Simulation summary

[r²SCAN-D4//ωB97X-D3(BJ)] gas-phase dissociative electron attachment e⁻ + Se(iPr)Cl → Se(iPr) + Cl⁻ (remark: not checked against measurements): minimum energy thermochemically required for the reaction at 0 K = -0.84 eV
[HSE06 hybrid DFT] c-In2O3, F_i–H_i pair, charge +1, spin 1/2, about C1 symmetry, nucleus: In with 6 O at 2.08 to 2.27 Å, 2.27 Å from the atom with the most spin (remark: the defect's images may have set the spin's place): ¹¹⁵In nuclear quadrupole coupling constant = 247 MHz, η_EFG = 0.34, Voronoi spin population of the atom = -0.010 electrons, site-projected net spin of s character (PAW sphere) = -0.007 electrons, PAW-sphere p spin population of the atom = -0.008 electrons, d-orbital spin population in the atom's PAW sphere = 0.002 electrons
[rev-vdW-DF2] CO adsorbed on the Mo(110) surface with 12.5 preadsorbed CO per nm², 1.12 nm² cell: shortest C–Mo bond length between adsorbate and surface = 2.03 Å, r(C–O) within the adsorbate = 1.17 Å
[r²SCAN+rVV10 on rescaled PBEsol geometries] TiN (#225), close-packed B-type step (triangular microfacet) on the N-terminated (111) surface, unreconstructed, one layer high, from the vicinal (553) surface with terraces 11.2 Å wide, second lowest-energy edge termination in PBEsol at midway chemical potentials, whose least coordinated atom is N with 2 neighbours, with 0.33 more N atoms per period than the crystal and its terraces would have (remark: this method missed its lab check; a single point with large forces left, so relaxing it would change the energy; run without spin, though a magnetic state lies lower; may include a rearrangement that the flat terrace's cell can't make; the unreconstructed terrace may be unstable against steps): ledge energy per edge period with μ at the mean of its pure-element bounds = 2197 meV, ledge energy per unit length at the centre of the chemical potential window set by the pure elements = 733.7 meV/Å, ledge energy per edge period in equilibrium with a pure titanium reservoir = 2879 meV, ledge energy per edge period in equilibrium with a pure nitrogen reservoir = 1515 meV
[LAK ΔSCF on r²SCAN geometries] amorphous InGaZnO4, In atom (with a share of the trapped electrons; neighbours O at 2.20, 2.25, 2.26 and 2.35 Å; nearest metal Zn at 2.76 Å; 1.75 Å from the defect) at an O vacancy (charge 0; the missing O was bonded to 1 In, 1 Ga and 1 Zn; nearest metals In at 1.8 Å, Zn at 1.9 Å, Ga at 2.3 Å, In at 2.9 Å and In at 3.5 Å) (remark: not checked against measurements; a learned potential made the glass): indium 3d core-level binding energy minus its mean value in the film without defects = -0.11 eV
[r²SCAN+rVV10] polar orthorhombic (Pca21) HfO2 with Ti on 6.25% of the cation sites, (111) film at +1% biaxial strain, one quasi-random Hf30Ti2O64 cell, uniform polarization reversal with oxygen crossing the cation planes, through Pbcm: mean anion displacement relative to the cations = 0.720 Å, effective charge of an anion over its travel = -2.04 e
[HSE06-D3(BJ)//r²SCAN+rVV10] amorphous SiO2 film surface with an areal OH density of 4.1/nm², reaction O-H* + ZnEt2 → O-ZnEt* + C2H6 (ZnEt2 = diethylzinc) at a full inhibitor layer of (dimethylamino)trimethylsilane (bound by SiMe3(NMe2) + H* → SiC3H9* + C2H7N; 2.8 per nm²), 1.45 nm² cell (remark: not checked against measurements; one patch of a glass that a learned potential made; the slab has a lower form): TS energy relative to separated reactants = 0.57 eV, activation energy from the adsorbed state = 1.15 eV, reaction energy from the separated reactants to the adsorbed products = -1.36 eV, ΔE_rxn (separated reactants → separated products) = -1.11 eV
[ωB97M-V//ωB97X-D3(BJ)] the gas-phase dissociation InMe(NMe2)⁺ → In(NMe2)⁺ + CH3 (remark: not checked against measurements): dissociation energy (T = 0 K) = 1.58 eV
[one-shot HSE06 on r²SCAN+rVV10 orbitals and geometries] unsupported 6-cation-layer (010) slab cleaved from ferroelectric o-HfO2 (Pca21), polar axis c, at -1.5% biaxial strain, bare (remark: not checked against measurements): γ_surf (mean of both faces, relative to the equally strained crystal) = 1.97 J/m², energy difference ΔE relative to the undeformed monoclinic (P21/c) bulk crystal = 619.2 meV per cation, relative energy of the identically strained bulk counterpart (unstrained monoclinic P21/c bulk taken as zero) = 95.5 meV per cation
[CCSD(T)//ωB97X-D3(BJ)] dissociative (e,2e) reaction of gas-phase MnOF leading to neutral MnO and the F⁺ ion (remark: not checked against measurements): minimum energy thermochemically required for the reaction at 0 K = 22.20 eV
[rev-vdW-DF2] BC adsorbed on the (10-12) facet of NbSi2 with Si as the terminating layer: shortest B–Si bond length between adsorbate and surface = 2.11 Å, shortest B–Nb bond length between adsorbate and surface = 2.40 Å, shortest C–Si bond length between adsorbate and surface = 1.77 Å, shortest C–Nb bond length between adsorbate and surface = 2.27 Å, r(B–C) within the adsorbate = 1.46 Å
[ωB97X-D3(BJ)] gaseous RhHCl4 (remark: a species has a lower, rearranged form): total dipole moment = 1.36 D
[rev-vdW-DF2] CH2CHCH2 adsorbed on Si-terminated CoSi2(111) precovered with 16.1 Si per nm², 1.12 nm² cell: net adsorbate charge (Bader partitioning of the electron density) = -1.60 e, Δφ on adsorption = -0.76 eV, highest harmonic wavenumber of the adsorbate = 2970 cm-1
[r²SCAN-D4//PBE0-D3(BJ)] gas-phase reaction [GaH2(OEt)]2 → 2 GaH2(OEt) (remark: not checked against measurements): dissociation enthalpy at 298 K = 193.3 kJ mol⁻¹
[HSE06 hybrid DFT] AlN, Mg_Al, charge 0, spin 1/2, about C3v symmetry, nucleus: Al with 4 N at 1.84 to 1.91 Å, 3.78 Å from the atom with the most spin, mean of 6 alike (remark: the isotropic part lacks core polarization): isotropic hyperfine parameter a for ²⁷Al = -1.58 MHz, ²⁷Al anisotropic hyperfine constant b (A∥ = a + 2b) = 0.28 MHz
[ωB97X-D3(BJ)] gaseous BHFCl⁺, doublet, cation of: chlorofluoroborane: Hirshfeld spin on F = 0.05, Hirshfeld spin on Cl = 0.56